First-principles data

Hf(OEt)4 adsorbed on α-cristobalite SiO2(101) with 4.9 single silanols per nm² (coverage 0.61 per nm², reacted: HfC8H21O4 (with H from the surface, on O)) was studied in RPBE-D3//r2SCAN+rVV10 (remark: the same calculation in r2SCAN+rVV10 missed its lab check; counts from the monomer, though the vapour can be largely dimers; other products may be lower), where its adsorption energy of the reacted state relative to the gas-phase molecule (negative if exothermic) equals -1.76 eV. Si2H6 on the Si(100)-(2×1):F surface, one F on every dimer atom (coverage 0.85 per nm², reacted: split into SiH4 (unbound) and SiH2F (with F from the surface, on Si), 1 Si-Si and 1 Si-H bonds opened and 1 Si-H bond formed) was studied in rev-vdW-DF2//r2SCAN+rVV10 (remark: not checked against measurements; other products may be lower), where its adsorption energy of the reacted state relative to the gas-phase molecule (negative if exothermic) equals -0.74 eV.